O in place of one Si atom 1.4 Å below the Si-terminated MnP-type RhSi(011) surface, axes b < a < c, O relaxes off the site / RPBE on rescaled rev-vdW-DF2 geometries (remark: the same calculation in rev-vdW-DF2 missed its lab check on pure metals) / ΔE for host + H₂O(g) → host with O replacing one Si + H₂(g) + Si(s) 3.00 eV / segregation energy relative to the equivalent site 4.2 Å below the surface (negative if this site is favored) -1.10 eV
one Cl dopant at a first-layer Ru lattice site of the Ru(10-10) slab, off-site relaxation of Cl / RPBE on rescaled rev-vdW-DF2 geometries (remark: the same calculation in rev-vdW-DF2 missed its lab check on pure metals; metastable, as the impurity lies lower away from the site) / ΔE for host + HCl(g) → host with Cl replacing one Ru + ½ H₂(g) + Ru(s) -0.12 eV / segregation energy relative to the equivalent site 4.6 Å below the surface (negative if this site is favored) -5.03 eV
Ta substituting for one Ir atom at a depth of 0.3 Å in Al/Ir-terminated IrAl(110) / RPBE on rescaled rev-vdW-DF2 geometries (remark: the same calculation in rev-vdW-DF2 missed its lab check on pure metals) / energy to replace one iridium atom with tantalum using the elemental solids as reservoirs 1.40 eV / segregation energy relative to the equivalent site 4.4 Å below the surface (negative if this site is favored) -1.42 eV
I in place of one N atom 2.4 Å below the N-terminated ε-TaN(10-11) surface / RPBE on rescaled rev-vdW-DF2 geometries (remark: the same calculation in rev-vdW-DF2 missed its lab check on pure metals; metastable, as the impurity lies over 1 eV lower away from the site) / substitution energy (I taken from gaseous HI minus ½ H2, N returned to gaseous NH3 minus 3/2 H2) 9.98 eV / segregation energy relative to the equivalent site 4.8 Å below the surface (negative if this site is favored) -0.43 eV